| Compound | Symmetry | Functional | Result |
|---|---|---|---|
| KTlHgCl₄ | No. 11 | r2SCAN+rVV10 | VBM-referenced center of mass of the occupied Hg 5d partial DOS -5.45 eV; 3p orbital population per Cl atom (occupied states) 5.6; VBM-referenced center of mass of the occupied Cl 3p partial DOS -1.48 eV |
| Rb₂NaPaS₄ | No. 10 | r2SCAN+rVV10 | VBM-referenced center of mass of the occupied S 3p partial DOS -1.37 eV |
| Rb₂Na₂GeS₄ | No. 15 | r2SCAN+rVV10 | VBM-referenced center of mass of the occupied S 3p partial DOS -1.29 eV |
| BiCdSe2I | C2/m | r2SCAN+rVV10 | VBM-referenced center of mass of the occupied Se 4p partial DOS -2.08 eV; 5p orbital population per I atom (occupied states) 5.5; VBM-referenced center of mass of the occupied I 5p partial DOS -1.76 eV |